Simulation summary

According to rev-vdW-DF2, the conversion of adsorbed CH3CH(CH3)OH to adsorbed CH3CH(CH2)OH plus adsorbed hydrogen on Ru(0001) covered beforehand by 2.9 TMM per nm² (1.02 nm² cell, tmm: trimethylenemethane) (remark: this method missed its lab check on clean surfaces' barriers) has an activation barrier from the adsorbed reactant of 1.26 eV and an energy of the transition state relative to the gas-phase reactant of 0.92 eV.
At the r2SCAN+rVV10//rev-vdW-DF2 level, the conversion of adsorbed Rh(acac)3 into adsorbed Rh(CH3C(O)CHC(CH2)O)(acac)2 plus adsorbed H on Rh(211) covered beforehand with 5.6 NH per nm² (1.78 nm² cell, acac: acetylacetonate) (remark: the same calculation in rev-vdW-DF2 missed its lab check on clean surfaces' barriers; the slab's lower magnetic state isn't used) shows an activation barrier from the adsorbed reactant of 0.56 eV.
According to RPBE//rev-vdW-DF2, the reaction HCHO* → CH2* + O* on Ir(111) precovered with 1.9 (Cp) per nm² (1.61 nm² cell) (remark: the layer has a lower arrangement that the search missed) has an activation barrier from the adsorbed reactant of 0.99 eV.
According to RPBE//rev-vdW-DF2, the reaction MoO(CH2CHCH2)* → Mo(CH2CHCH2)* + O* on Mo(111) has an activation barrier from the adsorbed reactant of 0.50 eV.